First-principles data

formula & system & theory & remark & result \\
\hline
reaction Ni(CH2CHCH2)(Cp)* → Ni(CH2CHCH2)* + (Cp)* on Al/Ni-terminated NiAl(110) precovered with 2.1 CH3CH(CH2)CH3 per nm² & cell cross-section 0.94 nm^2 & rev-vdW-DF2 & this method missed its lab check on clean surfaces' barriers; DFT didn't follow the whole path & activation barrier relative to the adsorbed reactant 0.85 eV; TS energy vs. gas-phase reactant 0.14 eV \\
OH-terminated α-cristobalite SiO2(101) with 4.9 single Si-OH groups per nm² & band of the Si-O stretch of OH bonded to Si (mixed with the motion of the slab's own bonds; bend of OH bonded to Si; the higher in wavenumber of 2 such; 5 modes per cell) at the reacting site after the step O-H* + HfCp2Cl2 → O-Hf(C5H5)2Cl* + HCl, supercell cross-section 1.6 nm² & r2SCAN+rVV10 & not checked against measurements; the product may have lower forms & surface-normal component of the infrared intensity per cell 150 km/mol \\
Re_5 on clean TaC(100) & lowest-energy geometry found, no chemical reaction with the support & r2SCAN+rVV10 & this method missed its lab check & −E_form per atom of the adsorbed cluster, relative to isolated adatoms (positive = stable) 1.95 eV; detachment energy of one atom to an isolated adatom 2.28 eV; energy per atom relative to the bulk metal 1.69 eV; mean adsorption energy per atom relative to free atoms (positive = exothermic) 6.27 eV; E_frag (3 + 2 atoms, fragments adsorbed) 3.64 eV \\
zinc-blende ZnS(110), with one H2S for each top Zn, a third of them split into SH and H & band of the S-H stretch of weakly hydrogen-bonded SH2 bonded to Zn (the highest in wavenumber of 4 such; one mode per cell), 1.2 nm² cell & r2SCAN+rVV10 & - & mean bond distance of the stretching bonds 1.360 Å; interatomic force constant along the bond axis, from the Cartesian Hessian 21.8 eV/Å²; d(H···S) 2.46 Å \\
Al(CH3)3/IrAl(110) adsorption system (Al/Ir-terminated, 7.8 CH3/nm² preadsorbed) & cell cross-section 1.02 nm^2 & r2SCAN+rVV10//rev-vdW-DF2 & the same calculation in rev-vdW-DF2 missed its lab check on clean surfaces; an adsorbed state may be short-lived; a bond is so stretched that an adsorbate may be little more than its pieces; it binds differently on the clean surface & shift in adsorption energy vs. the clean surface (positive if weaker) 1.51 eV \\
HCO(ads) on Ru(0001) with an initial acetylacetonate coverage of 2.5 per nm² & 1.59 nm² cell, acac: acetylacetonate & r2SCAN+rVV10//rev-vdW-DF2 & the same calculation in rev-vdW-DF2 missed its lab check on clean surfaces; an adsorbed state may be short-lived; the clean surface's cell may differ in width & shift in adsorption energy vs. the clean surface (positive if weaker) 0.09 eV \\
one N2 molecule on isolated monolayer h-BN perforated by a ten-atom, two-ring pore with 8 edge atoms each passivated by one H & the relaxed defect's two sides differ, and one is called the upper, in its physisorption well on the upper side on the way in & r2SCAN+rVV10 & - & height of its centre of mass above the sheet's mid-plane 2.29 Å; lateral distance of the center of mass from the defect center 0.56 Å; tilt angle of the molecule with respect to the normal of the sheet 13 deg; atoms-in-molecules (AIM) net charge of the molecule -0.01 e; d_min(N_mol–H_sheet) 2.70 Å; minimum molecule-to-sheet N–N distance 3.31 Å \\
cubic gallium phosphide & Ge dopant on a P site, charge 0, spin 1/2, about C1 symmetry, nucleus: P with 4 Ga at 2.36 to 2.39 Å, 3.8 Å from the atom with the most spin & hybrid DFT (HSE06) & sensitive to the k-mesh; the isotropic part lacks core polarization & smallest-magnitude principal value of the ³¹P hyperfine tensor 12.8 MHz; ³¹P hyperfine parameter A_yy (principal value of intermediate magnitude) 13.9 MHz; ³¹P A-tensor principal component of greatest magnitude 82.1 MHz \\
CdTe (F-43m) with N on 3.12% of the Te sites (4.5×10²⁰ cm⁻³) & periodic array of neutral dopants, at the undoped r2SCAN+rVV10 lattice, site symmetry -43m & DFT (r2SCAN) & not checked against measurements & interatomic distance from N averaged over its first nearest neighbors (1NN) 2.186 Å; off-site displacement of the nitrogen atom 0.00 Å; average distance from the original host atom to its nearest neighbors before substitution 2.822 Å \\
amorphous InGaZnO4 with 6.9 OH groups/nm² & Zn atom (bonded to 3 O of the surface) of the adsorbed product of the step O-H* + O-ZnEt* → (O)2Zn* + C2H6 (earlier: ZnEt2 binds at O-H and loses Et as C2H6), coverage = 0.86/nm2 & PBEsol ΔSCF on r2SCAN+rVV10 geometries & its lab check passed, but had no case like this; one small patch, and a learned potential made the glass; the surface is metastable, as it has a lower form; the product may have lower forms & ΔBE(Zn 2p3/2) vs. the substrate peak 1.35 eV \\
a-C:H (36 at.% H, C96H54) & reaction C-C + HBr → C-Br + H-C of one molecule with one C-C bond, at one 1.58 Å bond picked for a low transition state, with the attacked C bonded to 4 C, and the leaving C to 1 H and 2 C at angles of 110° and 125° to the bond & transition-state theory on r2SCAN+rVV10 & not checked against measurements; the glass is a bond-switching model; may be several orders of magnitude too high; a higher saddle may lie on the way; no tunnelling or back reaction & common logarithm of the rate per bond in s⁻¹ at sorption equilibrium with 1 bar of gas at 25 °C -19.5 \\
hydrolytic Si-O bond cleavage in Si(SiH3)3-OH, representing silicon, by water in water & 3 further explicit waters, in pure water, a second alternative to the lowest path found, associative path & ωB97M-V/SMD//B3LYP-D4 & this method missed its lab check & activation free energy at 25 °C (largest rise from the reactants or any earlier minimum) 103.9 kJ mol⁻¹ \\